Q: What does DFT (PBE) give for MgCd2Zn3O6 [C222]?
A: The hole effective mass (harmonic mean over directions) is 0.370 m_0, the shear modulus (VRH average) is 31.72 GPa and the Young's modulus E in the Hill approximation is 87.01 GPa.